Simulation summary

Compound	System	Functional	Remark	E_a from the adsorbed state [eV]	Transition-state energy relative to the separated reactants [eV]
methylated a-SiO₂ representing SiOCH, with surface densities of 2.8 nm⁻² for Si-CH₃ and 1.4 nm⁻² for OH	reaction O-H* + HfCp(NMe2)3 → O-Hf(NMe2)3* + CpH (HfCp(NMe2)3 = (cyclopentadienyl)tris(dimethylamido)hafnium), 1.45 nm² cell	r2SCAN+rVV10	this method missed its lab check on barriers; one patch of a glass that a learned potential made; the slab may have a lower form	1.13	0.12